1. short-circuited Mo(110)/Pca2_1-Hf0.5Zr0.5O2(001)/Mo(110) heterostructure, t = 8 cation layers, cation-ordered, Mo (bcc) strained to lattice-match the film, abrupt monodomain model, P = 0 for cubic fluorite, upper interface with Sc on every outermost cation site and 1/2 V_O per site, P up (toward the upper interface): RPBE on r2SCAN+rVV10 geometries (remark: not checked against measurements; the film became distorted at an interface) E_z in the film (+z along the out-of-plane polarization) -3.5 MV/cm
2. hydroxylated α-cristobalite SiO2(101) (single silanols, 4.9 OH/nm²), reaction O-H* + Ge(OMe)4 → O-Ge(OMe)3* + MeOH (first ligand exchange), lateral cell size 1.63 nm²: rev-vdW-DF2//r2SCAN+rVV10 (remark: not checked against measurements) energy of adsorption of the unreacted species (exothermic taken as negative) -1.06 eV, E_rxn (non-interacting reactants to non-interacting products) -0.68 eV, energy of the separated products relative to the separated reactants for the best site identified -0.75 eV, energy of reaction with all products still adsorbed, relative to the isolated reactants -1.23 eV, energy required to desorb the gaseous product 0.55 eV
3. C-type Y2O3, substitutional Si impurity at the Y site (Si_Y), yttrium site having 6 oxygen neighbours, mean distance 2.28 Å, excess of spin-up over spin-down worth 0 μB at charge -1 and 1 μB at charge -2, charge -1 relaxed to a metastable form: r²SCAN (remark: it has rearranged away from the named sites; the host also self-traps holes; such values missed their lab check) PL band width W(0 K) for hole capture by the -2 state 0.49 eV
4. interstitial C at the asymmetric 35.4° grain boundary (1 -4 1)/(-11 -4 5) (Σ27) in fcc Ir, site ranked 1 of 148 from the most stable by a learned potential, 1.06 solute atoms per nm²: LAK + Landauer transport (remark: the same calculation in r2SCAN missed its lab check on pure metals' clean boundaries) excess specific resistance relative to the clean boundary 0.031 fΩ m², area-specific resistance 0.680 fΩ m², mean electron reflectivity seen from the (1 -4 1) grain 58.1 %, mean electron reflectivity seen from the (-11 -4 5) grain 57.3 %, Landauer conductance per unit cross-sectional area 0.8476 ×10¹⁵ S/m²
5. monoclinic HfO2 (space group P2_1/c, monoclinic), Mg–vacancy complex (Mg_Hf–V_O), 3-fold Hf-coordinated O site, mean distance 2.08 Å, total magnetic moment 1 μB for q = +1 and 0 μB for q = 0: HISS (remark: one charge is never the lowest (negative U); this method missed its lab check) E(+/0) - E_VBM 1.28 eV, E_CBM - E(+/0) 5.29 eV
6. reaction Cu(P(CH3)3)Cp(g) + 1/2 HCHO(g) → Cu(s) + CpH(g) + P(CH3)3(g) + 1/2 CO(g): ωB97M(2) with measured sublimation enthalpies (remark: the same calculation in ωB97M-V missed its lab check) heat of reaction at 298 K (ΔH) 0.28 eV
7. hexagonal La2O3 (space group P-3m1), Ge on La's site next to interstitial H, charge +2, atom: O with 5 La at 2.40 to 2.81 Å, 3.6 Å from the defect: r²SCAN ground-state partial charge on oxygen from Bader analysis -1.40 e, defect-induced change in the Bader charge on oxygen 0.04 e
8. gas-phase ion-pair formation e⁻ + Nb(O)HEt2 → Nb(O)HEt⁻ (rearranged) + C2H5⁺ + e⁻: CCSD(T)//ωB97X-D3(BJ) (remark: not checked against measurements; some of this molecule's thresholds have a large triples correction) thermochemical threshold at 0 K 9.99 eV
9. thermal ALD of HfSi with HfCl4 precursor followed by SiH3N(CH3)2 co-reactant on HfSi(210) (Si termination, cell with b < c < a), doses: 10 Pa for 2 s then 100 Pa for 10 s, with 5 s purges: a mean-field microkinetic model on rev-vdW-DF2 (worse than guessing on published processes) (remark: this model missed its lab check; saturation is unsure, as dense layers rebuild the surface; no growth of HfSi, with solid SiC favoured; that may be false, as this functional puts deposition too far uphill) net number of Hf atoms deposited per unit area per cycle at 100 °C 0.00 atoms/nm², net number of Si atoms deposited per unit area per cycle at 100 °C 0.00 atoms/nm², net number of Hf atoms deposited per unit area per cycle at 300 °C 0.00 atoms/nm², net number of Si atoms deposited per unit area per cycle at 300 °C 0.00 atoms/nm², net number of Hf atoms deposited per unit area per cycle at 400 °C 0.00 atoms/nm², net number of Si atoms deposited per unit area per cycle at 400 °C 0.00 atoms/nm²
10. the reaction CH3O* → CH3* + O* on Si/Ti-terminated C54-TiSi2(131) (axes a < b < c): RPBE//rev-vdW-DF2 (remark: not checked against measurements) energy change of the surface reaction, each species adsorbed on its own -0.82 eV
11. ZrS2 under SnSSe (S-Sn-Se from the bottom), AbC AcB-stacked bilayer, stacking listed bottom to top, anions in uppercase, layers strained to a common in-plane lattice constant: optB86b-vdW (remark: not checked against measurements) valence-band maximum (VBM) vs. vacuum above the slab -5.967 eV, conduction band edge E_c relative to the vacuum level on the upper side -5.195 eV
12. non-crystalline Ga-Zn oxide of metal composition Ga:Zn = 1:2, O atom (bonded to 1 Ga and 3 Zn; 2.93 Å from the defect) at an O vacancy holding two H (charge +2; as one H on metal and a hydroxyl; the missing O was bonded to 1 Ga and 3 Zn; nearest metals Zn at 1.7 Å, Zn at 2.0 Å, Zn at 2.9 Å, Ga at 3.0 Å and Zn at 3.1 Å): LAK on r2SCAN geometries (remark: such values missed their lab check; a learned potential made the glass; includes a lasting rearrangement of the glass; the sign means little, as η is near 1) electric quadrupole coupling constant C_Q of the O-17 nucleus 3.50 MHz
13. I-doped β-Ga2O3 (C2/m, 5.56% of O sites substituted, 3.2×10²¹ cm⁻³), periodic neutral dopants, site beside 3 Ga (1 of them tetrahedral), r2SCAN lattice of the undoped material, SOC not included: TASK on r2SCAN geometries (remark: not checked against measurements) Ω_cell × rms electron–dopant matrix element M_kk′ for k and k′ 0.87 Å⁻¹ apart at 1.74 eV from the band edge 86 eV Å³
14. gaseous VCpF, name: (cyclopentadienyl)fluorovanadium: ωB97M-V//ωB97X-D3(BJ) (remark: not checked against measurements) ionisation energy (vertical) 7.43 eV, adiabatic ionization potential 7.27 eV
15. gaseous ScCl2(NiPr2), name: dichloro(diisopropylamido)scandium: binary-encounter-Bethe (BEB) theory on Hartree-Fock orbitals with an ωB97M-V threshold (remark: not checked against measurements) σ_ion (total, electron impact, 10 eV) 0.317 Å², σ_ion (total, electron impact, 12 eV) 0.689 Å², σ_ion (total, electron impact, 15 eV) 3.16 Å², σ_ion (total, electron impact, 20 eV) 9.04 Å², σ_ion (total, electron impact, 30 eV) 17.6 Å², σ_ion (total, electron impact, 50 eV) 24.9 Å²
16. 2H-MoSe2 (P63/mmc) substitutionally doped with chlorine to 6.7×10²⁰ cm⁻³ (2.08% of the selenium sites), bulk, supercell with neutral dopants, fixed undoped r2SCAN+rVV10 lattice, Wyckoff site symmetry 3m, spin-orbit coupling omitted: TASK on r2SCAN+rVV10 geometries (remark: not checked against measurements; another form is close in energy, and other methods may prefer it; its carriers are neither clearly free nor bound; the conduction band edge is ill-defined) change in energy on doping of the lowest component of the split majority-spin conduction band edge -0.244 eV, spectral weight of the lowest-energy component of the split conduction band edge E_c for majority-spin electrons 17 %, doping-induced shift of the second-lowest sublevel of the split conduction band edge (majority spin) -0.058 eV, spectral weight of the second-lowest component of the split conduction band edge, spin majority 25 %, ΔE on doping of the third-lowest level into which the CB edge splits, majority spin -0.006 eV, third-lowest split CB-edge level spectral weight, majority spin 53 %
17. Al(111) (clean), band of the C-C stretch of CH bonded to two C (mixed with the bend of CH bonded to two C; the 3rd highest in wavenumber of 4 such; one mode per cell) at the reacting site after the step RuCp2 → Ru(C5H5)* + C5H5*, A_cell = 1.1 nm²: GGA-PBEsol (remark: not checked against measurements; the product may have lower forms) IR intensity per cell with the field normal to the surface 0.1 km/mol
18. gaseous Ir(hfac)(C2H4)2, name: bis(ethylene)(hexafluoroacetylacetonato)iridium: G0W0@ωB97X-D3(BJ)//ωB97X-D3(BJ) (remark: not checked against measurements) electron binding energy of occupied level 31, numbered downward from the highest with degenerate levels taken together 20.6 eV, electron binding energy of occupied level 32, numbered downward from the highest with degenerate levels taken together 21.2 eV, electron binding energy of occupied level 33, numbered downward from the highest with degenerate levels taken together 22.2 eV, electron binding energy of occupied level 34, numbered downward from the highest with degenerate levels taken together 23.9 eV, electron binding energy of occupied level 35, numbered downward from the highest with degenerate levels taken together 24.4 eV, electron binding energy of occupied level 36, numbered downward from the highest with degenerate levels taken together 24.8 eV
19. amorphous multicomponent oxide with In, Ga and Zn cations in a mole ratio of 2:1:2, O atom (bonded to 3 In and 1 Zn at 2.09 to 2.34 Å), no defects, quench #5: LAK on r2SCAN geometries (remark: such values missed their lab check; a learned potential made the glass) electric quadrupole coupling constant C_Q of the O-17 nucleus 2.45 MHz
20. clean Si(001)-(2×1) whose top two atomic layers are Ge, neutral Te atom on Si's site, lateral cell area of 2.36 nm²: r2SCAN+rVV10 (remark: its electronic state is in doubt) mean nearest-neighbour Te–host distance in the fourth atomic layer, between dimer rows 2.66 Å
21. W(110) with half a monolayer of O adsorbed at three-fold hollows in a (2×1) pattern, Zn atom (in C2H5Zn; bonded to C, and to 3 W of the surface) of the adsorbed product of the step ZnEt2 → ZnEt* + Et*, surface coverage 0.88 nm⁻²: RPBE ΔSCF on r2SCAN+rVV10 geometries (remark: its lab check passed, but had no case like this; its calibration, in a metal, may not carry over; the product may have lower forms) Zn 2p3/2 BE (vs. E_F, one-point calibration to experiment) 1021.38 eV
22. HF2⁻-induced cleavage of the Si-C bond of SiF3-CH2Cl in water (cluster model of an as-deposited or plasma-treated low-k film), extra explicit waters: 3, etchant: 1 M, mechanism: associative: DLPNO-CCSD(T)/CBS//B3LYP-D4 plus ωB97M-V/SMD solvation (remark: this method missed its lab check) Gibbs free energy of activation ΔG‡ at 25 °C for the greatest climb from the reactants or any previously reached minimum 93.7 kJ mol⁻¹, lg(k/s⁻¹) per bond from Eyring theory at 25 °C and c(etchant) = 1 mol/L -3.6
23. hydroxylated α-Al2O3(0001) termination with 15.3 μ-OH/nm², O atom (in a molecule with no bond to the surface; bonded to C; accepting 2 H bonds from O) of intact adsorbed butanal, surface coverage 0.73 nm⁻²: HSE06 ΔSCF on r2SCAN+rVV10 geometries (remark: less sure, as electrons probably drifted into a level that the hole pulls down) O 1s core ionization energy (relative to the vacuum level of the surface with no adsorbate, calibrated using one experimental peak) 536.82 eV, O 1s binding energy shift relative to the substrate peak 2.66 eV
24. oxidation of the Ga–As bond in the GaAs cluster model Ga(OH)2(H2O)-AsH2 by H2O2 in aqueous solution, 3 additional explicit water molecules, 1 M etchant, stepwise oxidation: DLPNO-CCSD(T)/CBS//B3LYP-D4 plus ωB97M-V/SMD solvation (remark: this method missed its lab check; the change with temperature is unreliable; B3LYP-D4 and ωB97M-V disagree, so the saddle may be misplaced; the metal has fewer neighbors than in many solids, so may react far more easily than its film; the metal may hold too few waters; ωB97M-V's barriers on metals are below measured ones) lg(k/s⁻¹) per bond from Eyring theory at 80 °C and c(etchant) = 1 mol/L -4.8